Computed values

1. KMgNiO6I in P312: CHGNet 0.3.0+D3(BJ) (machine-learned potential) V/N 15 Å³ per atom